DFT results

With optB88-vdW//rev-vdW-DF2, we obtain for CH3C(CH2)(CH3)N(ads) → CH3C(CH2)CH3(ads) + N(ads) on the Mo(321) surface (remark: the same calculation in rev-vdW-DF2 missed its lab check) a transition-state energy relative to the adsorbed reactant of 0.90 eV.
Calculations on the reaction Si-O + H2 → Si-H + H-O of one molecule with one Si-O bond in porous carbon-doped oxide (SiCOH) with a methyl-to-silicon ratio of 2:3 (Si27C18O45H54 supercell) (at one 1.62 Å bond picked as typical, with the attacked Si bonded to 3 O and 1 C, and the leaving O to 2 Si at an angle of 139° to the bond) with transition-state theory on r2SCAN+rVV10 (remark: not checked against measurements; the glass is a bond-switching model; no tunnelling or back reaction) yield a log10(A/s⁻¹) at 900 °C (ZPE term included in A) of 8.9.
Calculations on the reaction AlH3(N(CH3)3)* → AlH3* + N(CH3)3* on Al-terminated θ-CuAl2(001) with harmonic transition-state theory on optB88-vdW//rev-vdW-DF2 (remark: the same calculation in rev-vdW-DF2 missed its lab check on barriers) yield a log10 of the forward rate coefficient in s⁻¹ at 200 °C of 5.8, a log10 of the forward rate coefficient in s⁻¹ at 300 °C of 7.2, a log10 of the forward rate coefficient in s⁻¹ at 400 °C of 8.2, a log10 of the backward rate constant in site⁻¹ s⁻¹ at 300 °C and unit coverages of 8.7 and a log10 of the reactive sticking coefficient at 300 °C of 0.0.
Calculations on an In atom (with a share of the trapped electrons; neighbours O at 2.16, 2.19 and 2.30 Å; nearest metal In at 2.90 Å; 3.25 Å from the defect) at an O vacancy holding one H (charge -1; as H on metal; the missing O was bonded to 2 In and 1 Ga; nearest metals Ga at 1.8 Å, In at 2.2 Å, Zn at 2.7 Å, Ga at 3.0 Å and In at 3.2 Å) in reduced-density amorphous InGaZnO4 (ρ = 4.75 g cm⁻³) with r2SCAN meta-GGA (remark: such values missed their lab check, which had only other elements; a learned potential made the glass; it may ionize in a larger cell; metals trap two of the electrons, and in HSE06 such forms are almost never as stable as charge +1) yield a C_Q(¹¹⁵In) of -324 MHz and an electric-field-gradient (EFG) asymmetry η of 0.27.
With r2SCAN meta-GGA, we obtain for the Σ3 (77-5)/(-1 -1 11)[1-10] asymmetric tilt grain boundary in rock-salt TiN (remark: not checked against measurements) a grain boundary energy per unit area of 2.471 J/m2 and an excess volume per unit interface area of 0.62 Å.
With ωB97M-V without VV10//ωB97X-D3(BJ), we obtain for gaseous Ga(CF3)2 (name: bis(trifluoromethyl)gallium) (remark: not checked against measurements) a rotationally averaged electronic polarisability in the static limit of 9.64 Å^3.
With transition-state theory with Eckart tunneling on ωB97M-V//ωB97X-D3(BJ), we obtain for the gas-phase reaction Si(CH3)2(N(CH3)2)2 + Si(O)(OSiH3)3 → Si(CH2)(CH3)(N(CH3)2)2 + Si(OH)(OSiH3)3 (second reactant: a molecular model of a non-bridging oxygen, which is an Si-O radical; surface modeled: silica) (remark: not checked against measurements; overstated, as the saddle lies below the reactants) a log10(k∞/k_coll) at 100 °C of -5.6, a log10(k∞/k_coll) at 200 °C of -6.2, a log10(k∞/k_coll) at 300 °C of -6.5 and a log10(k∞/k_coll) at 400 °C of -6.8.
With r2SCAN-D4/SMD//B3LYP-D4 with no outer waters and a literature proton hydration energy, we obtain for the aqueous half-reaction [Co(OH)4(H2O)2]⁻ + e⁻ ⇌ [Co(OH)4]²⁻ + 2 H2O (remark: the same calculation in ωB97M-V/SMD missed its lab check; the method's mean absolute error on like measurements is 0.26 V) a standard half-cell reduction potential versus SHE of -0.10 V.
Calculations on the Na_{i} defect in WO3 (#14) (in the growth that favours it most, with chemical potentials relative to the elements of -2.71 eV for Na) with r2SCAN with HSE06 band edges + a hydrogenic model with r2SCAN's band mass (remark: a lower state may be missing; not checked against measurements) yield a ΔEf(q = 0) with the Fermi energy at the VBM of 0.47 eV.
With HSE06 hybrid DFT, we obtain for O interstitial in a metal–insulator–metal stack of amorphous Al2O3 with Pt(111) electrodes (3.9 Å inside the electrode from interface 1, 9.9×10¹³ per cm²) (remark: one site in one model; run without spin) a Q_Bader(O) of -0.82 e.
With GGA-PBEsol, we obtain for Ta–vacancy pair on the Si sublattice in TaSi2 (#180) (remark: the same calculation in r2SCAN missed its lab check on diffusion in compounds) an in-plane migration energy Em (⊥ c) of 2.31 eV, a Q⊥c (formation plus migration), stoichiometric crystal at 300 °C of 6.22 eV, a migration barrier along c of 1.67 eV and a Q∥c (formation plus migration), stoichiometric crystal at 300 °C of 5.58 eV.
With r2SCAN-D4//ωB97X-D3(BJ), we obtain for the gas-phase ion-pair formation e⁻ + Al(iPr)3 → Al(iPr)2⁺ + iPr⁻ + e⁻ (remark: not checked against measurements) a thermochemical threshold at 0 K of 9.14 eV.
With transition-state theory on optB88-vdW//r2SCAN+rVV10 (no better than guessing on published processes), we obtain for the initial uptake of tris(dimethylamino)silane after the inhibitor (dimethylamino)trimethylsilane (100 Pa; a full layer wherever it stays) on bare W(110) versus amorphous Si3N4 with 4.3 NH2 and 4.3 NH per nm² (precursor at 10 Pa) (remark: r2SCAN+rVV10 missed its lab check on sticking probabilities; first steps on ideal surfaces, not a film's selectivity; one patch of a glass that a learned potential made; the limits are for a further step that takes 1 s or no time; the reference surface relaxed to a lower form; the slab has a lower form; this approach missed its lab check on selectivity; uptake on W(110) may be too high) a lower bound on the base-10 logarithm of the uptake rate on W(110) relative to Si3N4 at 150 °C of -19.2, a lower bound on the base-10 logarithm of the uptake rate on W(110) relative to Si3N4 at 250 °C of -18.3, a lower bound on the base-10 logarithm of the uptake rate on W(110) relative to Si3N4 at 350 °C of -17.7, an upper limit of log10(R_W(110)/R_Si3N4) for uptake at 150 °C of -9.8, an upper limit of log10(R_W(110)/R_Si3N4) for uptake at 250 °C of -8.2 and an upper limit of log10(R_W(110)/R_Si3N4) for uptake at 350 °C of -7.1.
With optB88-vdW on rev-vdW-DF2 geometries, we obtain for an ordered monolayer of the alkene C6H12 (Si-H* + R-CH=CH2 → Si-CH2CH2R*, R = butyl) on Si(111), with one H on each top Si atom (3.13 molecules per nm², 2 per cell) (remark: not checked against measurements) a ΔE_rxn per molecule (vs uncoated surface + gas, negative if favourable) of -1.76 eV.
With transition-state theory on HSE06-D3(BJ)//r2SCAN+rVV10, we obtain for the reaction SiH2Cl2(g) → SiH2Cl* + Cl* (dissociative adsorption) at the two atoms of one dimer (bare Si and bare Si) on Si(001)-(2×1) with spectator H adatoms and a single As atom in the closest equivalent top-layer site without a direct bond to the reaction site (no H on As, 2.36 nm² cell) (remark: r2SCAN+rVV10 missed its lab check on barriers) a decadic logarithm of the rate per available site in 1/s, from the gas phase over the barrier, at 1 Torr and 400 °C of 4.6, a decadic logarithm of the rate per available site in 1/s, from the gas phase over the barrier, at 1 Torr and 600 °C of 3.9, a decadic logarithm of the rate per available site in 1/s, from the gas phase over the barrier, at 1 Torr and 800 °C of 3.5 and a decadic logarithm of the rate per available site in 1/s, from the gas phase over the barrier, at 1 Torr and 1000 °C of 3.2.
With LAK on r2SCAN geometries, we obtain for an O atom (bonded to 2 In and 1 Ga at 1.87 to 2.14 Å) in non-crystalline In–Ga–Zn oxide with [In]:[Ga]:[Zn] = 2:3:1 (defect-free, quenched sample 2) (remark: such values missed their lab check; a learned potential made the glass) a ¹⁷O quadrupolar coupling constant C_Q of -3.97 MHz.
Calculations on the aqueous conversion of [Au(C2O4)(OH)(H2O)] (square planar, singlet, ligand bound by 2 carboxyl O) to [Au(C2HO4)(OH)2(H2O)] (square planar, singlet, ligand bound by 1 carboxyl O, protonated at carboxyl O) (balanced by liquid water; ligand, in any protonation state: oxalate) with ωB97M-V/SMD//B3LYP-D4 with no outer waters (remark: not checked against measurements) yield a standard free energy change ΔG° at 25 °C of 20.2 kJ/mol.
Calculations on a free-standing (0001)-cut membrane of corundum-structured Ga2O3 (R-3c) comprising 6 cationic layers (indexed on a 5.0 × 5.0 × 13.4 Å cell, bare) with LDA on r2SCAN+rVV10 geometries (remark: not checked against measurements) yield a surface energy per unit area (mean of both faces) of 1.29 J/m2, an energy relative to the bulk β (C2/m) phase of 284.1 meV per cation, an energy of the crystal that it was cut from relative to the bulk β (C2/m) phase of -6.1 meV per cation and an unsigned vacuum potential jump ΔV_vac between opposite faces of 0.01 eV.
With HSE06 hybrid DFT, we obtain for F on P's site in zinc-blende BP (F-43m) a dNN(F–B) at q = +1 of 1.45 Å, a Δr(F) from the lattice site, q = +1 of 0.54 Å, a dNN(F–B) at q = 0 of 1.44 Å, a Δr(F) from the lattice site, q = 0 of 0.59 Å, a dNN(F–B) at q = -1 of 1.42 Å and a Δr(F) from the lattice site, q = -1 of 0.61 Å.
With DFT-LDA, we obtain for wurtzite GaN co-doped with Zn (8.33% of cation sites) and Si (8.33% of cation sites) (stress-free, one quasi-random Ga40Zn4Si4N48 cell, lowest unconstrained path found for polarization reversal in 48 formula units) (remark: not checked against measurements) a ferroelectric switching barrier of 109.5 meV per formula unit.
With HSE06 hybrid DFT, we obtain for the Va_{Si} defect in 4H-SiC (4H polytype, charge -1, spin 3/2, on the hexagonal site of Si, about C3v symmetry) a sum of C atomic spin populations of 2.86 electrons and a sum of Si atomic spin populations of 0.14 electrons.
With r2SCAN-D4//ωB97X-D3(BJ), we obtain for the gas-phase dissociative ionization e⁻ + MoMe(CO) → MoMe + CO⁺ + 2 e⁻ (remark: not checked against measurements) a thermochemical threshold at 0 K of 14.94 eV.
Calculations on BaAu5 (#191) (r2SCAN structure) with LAK yield an areal ballistic conductance for transport normal to the (0001) plane of 0.706 ×10¹⁵ S/m², an areal ballistic conductance for transport normal to the (10-10) plane of 0.416 ×10¹⁵ S/m², an areal ballistic conductance for transport normal to the (11-20) plane of 0.437 ×10¹⁵ S/m² and an areal ballistic conductance for transport normal to the (10-11) plane of 0.625 ×10¹⁵ S/m².
Calculations on one H2 molecule in a-Al2SiO5 (at one cell's bottleneck, in a ring of 2 Al, 3 Si and 5 O atoms, centred 1.64 Å from the nearest atom of the undisturbed glass, closest contact H to O 2.00 Å) with r2SCAN+rVV10 (remark: a learned potential made the glass) yield a hop length d over the migration barrier of 4.0 Å, a max net atomic shift over the hop (glass atoms only) of 0.4 Å, an Em of that single hop from its higher-energy site (coarser settings) of 0.78 eV and a single-hop migration barrier from the deeper site (coarser settings) of 1.26 eV.